Calculations on MnGe2Cr2O6 in Pnnm with DFT (r2SCAN) yield a magnetic moment of 0.27 μ_B/atom.
Calculations on Ca3Hf3Cd2C2 in P-4m2 (+1.5% biaxial strain in the (001) plane) with DFT (r2SCAN) yield a unit-cell parameter a of 4.743 Å, a c-axis lattice parameter of 9.593 Å, a ρ of 6.959 g/cm3, a ⟨d_NN⟩ of 2.523 Å, a shortest C–neighbor distance in the first coordination shell of 2.175 Å and a distance from C to its farthest first-shell neighbor of 2.622 Å.
With DFT (PBE), we obtain for Rh6ScAsP3 in P-6 a D(E) averaged from about 0.4 eV below to about 0.4 eV above E_F of 0.479 states/eV per atom.
Calculations on ordered Mo0.75W0.25S2 in Imm2 with SCAN yield a computed smallest direct gap of 1.637 eV.